Computed values

Compound & Space group & System & Functional & Remark & Result \\
\hline
La12Cu11Sb16 & P-4 & (101) surface & r²SCAN & - & γ_surf 1.01 J/m^2 \\
Ba2OTe & P4/nmm & barium-site potassium & r²SCAN, against HSE06's band edges & - & depth of the impurity acceptor level above the top of the valence band 0.58 eV; depth of the defect's deepest level from the nearer band edge 0.58 eV \\
Mn3Zn2O8 & P4332 & - & r²SCAN+U & - & net magnetization 0.69 Bohr magnetons per atom \\
TaGe & P4/nmm & - & r²SCAN & - & net magnetization 0.00 Bohr magnetons per atom \\
Mg22Li2N7F25 & Pmm2 & - & r²SCAN+rVV10 & - & energy of the self-trapped hole level above the valence band maximum 2.78 eV; self-trapping energy E_ST of a hole 1.26 eV \\
(010) HfNiLa2O6 surface & P21/c & against: Si & band alignment (HSE06, as a correction to r²SCAN+U+rVV10) & about 1.2 eV less on a face of like energy & HSE06 hole injection barrier from silicon at the most stable surface 1.04 eV; HSE06 limiting injection barrier from Si 1.04 eV \\
CoRhAl2 & Fm-3m & - & r²SCAN+rVV10 & - & largest atomic magnetic moment 0.91 μ_B; magnetisation μ_0M 0.00 T; absolute DOS spin polarization at E_F 0.00 %; energy advantage of parallel spin alignment over the best alternative arrangement -63.7 meV per magnetic atom \\
BiK3O & P1 & - & r²SCAN & - & E_f -0.95 eV per atom \\
TiTeO5 & P21/c & - & r²SCAN+rVV10 & - & E_f -2.01 eV per atom \\
Al11LiNa10O22 & Cm & - & r²SCAN & - & compression modulus 89 GPa \\
AlTiAsO6 & P321 & - & r²SCAN & - & shear modulus 120 GPa; modulus of elasticity 307 GPa \\
Cr4ZrN5 & R-3m & (0001) surface & r²SCAN & - & γ_surf 2.81 J/m^2 \\
ordered Mg0.5Zn0.5Se & Pmn21 & - & r²SCAN+rVV10 & - & shear modulus 22 GPa; modulus of elasticity 59 GPa \\
Zr5Sc3Li2N9 & P2/m & - & r²SCAN & - & mean atomic volume 11.3 Å³ per atom \\
NaLu2AgO4 & P-3m1 & (0001) surface, against: InP & band alignment (HSE06, as a correction to r²SCAN+rVV10) & about 2.9 eV less on a face of like energy & HSE06 conduction band offset relative to InP for the most stable surface 5.52 eV \\
Sc2Mg5O8 & Immm & - & r²SCAN & - & compression modulus 148 GPa \\